Calculated properties

According to ωB97X-D3(BJ), the gas-phase ligand exchange TiI4 + Ga(CH3)3 → Ti(CH3)I3 + Ga(CH3)2I has a d(Ti–C) of the new bond in the first product of 2.01 Å, a MBO(Ti–C) for the new bond in the first product of 1.23, a first product's Hirshfeld charge on titanium of 0.27 e, a Ga-I bond length in the second product (bond formed by the reaction) of 2.49 Å, a Mayer bond index for the Ga-I bond formed in the second product of 1.03 and a partial atomic charge of gallium in the second product (Hirshfeld method) of 0.47 e.